When intermetallic Au4AgIn2Sn (space group #25) is calculated with r2SCAN, the V/N is 21 Å3/atom.